Calculated properties

According to DFT-PBEsol, a Co-for-Cu substitution (Co_Cu) in Cu₂CdGeTe₄ (space group I4̄2m, tetragonal) (1-in-8 replacement) has a net spin moment of the cell of 1.936 μB and a largest spin moment on one atom of 1.509 μB.